Computed values

At the rev-vdW-DF2 level, subsurface O interstitial at the Si-terminated TaSi2(10-12) surface (adsorbate density 9.8 O nm⁻² (10/cell), lowest-energy subsurface position of the weakest-bound atom for depths down to 2.15 Å, remaining adsorbates on the surface) shows a height of O above the clean surface's top atoms of -0.90 Å, a distance from O to the nearest Si of 1.65 Å, a distance from O to the nearest Ta of 2.11 Å, a distance from O to the nearest other O of the layer of 2.57 Å and a Bader charge of O of -1.45 e.
According to r2SCAN with HSE06 band edges, Ru on Ge's site in rutile GeO2 (P42/mnm) (in the growth that favours it most, with chemical potentials relative to the elements of 0 eV for Ru and -1.86 eV for Ge) (remark: not checked against measurements) has a formation energy with Fermi level at valence band top (charge +2) of -1.32 eV, a formation energy with Fermi level at valence band top (charge +1) of -0.92 eV, a formation energy with Fermi level at valence band top (charge 0) of 0.36 eV, a formation energy with Fermi level at valence band top (charge -1) of 3.60 eV and a formation energy with Fermi level in mid gap of 0.36 eV.
At the rev-vdW-DF2 level, an ordered monolayer of the thiol C6HF5S (R-SH → RS* + ½ H2, R = pentafluorophenyl) on bare Ru(0001) (2.65 molecules per nm², 1 per cell) (remark: not checked against measurements) shows a work function of the uncoated surface of 5.34 eV.
According to HSE06-D3(BJ)//r2SCAN+rVV10 with a ωB97M-V cluster correction, the etch step (*O)2SiF2 + ClF3(g) → (*O)SiF3 + *OClF2 (ClF3 breaking the Si-O back bond) on amorphous SiO2 with an areal fluorine density of 4.1 atoms/nm² (Si center, neighbors before reaction F (1.56 Å), F (1.58 Å), O (1.60 Å) and O (1.61 Å), scission of the 1.61 Å bond, 1.45 nm² cell) (remark: not checked against measurements; one patch of a glass that a learned potential made; one site of one small amorphous model; the surface is metastable, as it has a lower form) has an adsorption energy before reaction (negative if bound) of -0.38 eV and a reaction energy (from the separated reactants to the product) of -0.09 eV.
According to RPBE//rev-vdW-DF2, the SiH3Cl* → SiH2Cl* + H* step on a NiSi(111) slab with Ni/Si termination and 1.9 acac per nm² already adsorbed (1.54 nm² cell, acac: acetylacetonate) (remark: getting through the layer probably has a higher barrier; the reactant is unbound in this method, so this means little) has an activation barrier from the adsorbed reactant of 0.28 eV.
According to HSE06, Pt replacing Al (PtAl) in wurtzite aluminum nitride (P63mc, no. 186) (net spin moment: 2 μB for charge -1, 1 μB for charge -2) has a mass-weighted displacement ΔQ between the charge states (-1/-2) of 4.95 amu^½ Å and a largest displacement of an atom between the charge states (-1/-2) of 0.33 Å.
According to HSE06, an O vacancy with added 2 H near the interface of monoclinic HfO2(001) on amorphous SiO2 (0.7 Å into the monoclinic HfO2 from interface 1) (remark: one site in one model; this method missed its lab check) has an isotropic Hf-177 hyperfine coupling of the atom with the most spin (charge state +1) of -58.6 MHz.
At the r2SCAN level, an In atom (with a share of the trapped electrons; neighbours O at 2.12, 2.14, 2.15 and 2.22 Å; nearest metal In at 2.81 Å; 2.49 Å from the defect) at an O vacancy holding one H (charge -1; as H on metal; the missing O was bonded to 3 In and 1 Zn; nearest metals Zn at 2.1 Å, In at 2.3 Å, In at 2.5 Å, In at 2.5 Å and In at 2.8 Å) in reduced-density amorphous InGaZnO4 (ρ = 5.53 g cm⁻³) (remark: such values missed their lab check, which had only other elements; a learned potential made the glass; it may ionize in a larger cell; metals trap two of the electrons, and in HSE06 such forms are almost never as stable as charge +1) shows a quadrupole coupling C_Q of ¹¹⁵In of 284 MHz and a field-gradient asymmetry η of 0.56.